Crystal; System; Functional; Remark; NQCC C_Q for ¹⁷O [MHz]
amorphous In-Zn oxide (In:Zn = 5:1); "O atom (bonded to 3 In; 3.18 Å from the defect) at interstitial H (charge -1; as a hydroxyl; nearest metals In at 2.6 Å, In at 2.7 Å, In at 2.7 Å, In at 3.0 Å and In at 3.1 Å)"; LAK on r²SCAN geometries; "such values missed their lab check; a learned potential made the glass; it may ionize in a larger cell; metals trap two of the electrons, and in HSE06 such forms are almost never as stable as charge +1; includes a lasting rearrangement of the glass"; 4.55
amorphous In-Ga-Zn oxide (In:Ga:Zn = 5:1:3); O atom (bonded to 1 In and 2 Ga at 1.87 to 2.06 Å), defect-free, quenched sample 6; r²SCAN with semicore states; "such values missed their lab check; a learned potential made the glass"; -4.18